NbRuIr (P63/mmc) was studied in vdW-DF-cx, where its average volume per atom equals 15 Å³/atom. Within PBEsol, Ca2MgTeS2 (C2/c) is found to have an average volume per atom of 24 Å³/atom. NbCoP (P-62m) was studied in MACE-MPA-0 (machine-learned potential), where its average volume per atom equals 13 Å³/atom. Within r2SCAN+rVV10, SnSi13 (R3m) is found to have an average volume per atom of 21 Å³/atom. TaV4CN4 (P3m1) was studied in SevenNet-0 (machine-learned potential), where its average volume per atom equals 9 Å³/atom. Within r2SCAN, Ti4GaSn (C2/m) is found to have an average volume per atom of 17 Å³/atom. Within HSE06, BaAlZn2Ga2 (P-3m1) is found to have an average volume per atom of 22 Å³/atom. PH2F3 (Cmcm) (under 2 GPa pressure) was studied in rVV10, where its average volume per atom equals 10 Å³/atom.